First-principles data

Formula	System	Theory	Remark	log10 of the zero-point-energy-corrected forward reaction frequency in Hz (s⁻¹) at 125 °C	log10 of the zero-point-energy-corrected forward reaction frequency in Hz (s⁻¹) at 400 °C
near-interface Si dangling bond with two O and one Si back-bonds at SiO2 on Si(111)	1.4 Å into the amorphous SiO2 from interface 1, total charge 0, reaction: Si• + H2 → Si-H + H	LC-ωPBE + transition-state theory with a kT/h prefactor	one path at one site in one model; the released atom ends up bonded, not free; an end point may not be fully relaxed; more than one step, with one saddle converged; the same calculation in HSE06 missed its lab check	4.5	8.1